With r2SCAN meta-GGA, we obtain for the (110) facet of B3 AlAs (10.1 Å thick film) an electron affinity of 4.5 eV. Experimentally, AlAs (F-43m) has an electron affinity of 3.5 eV (300 K). Calculations on a sheet of BN with GGA-PBE yield an IP of 5.8 eV.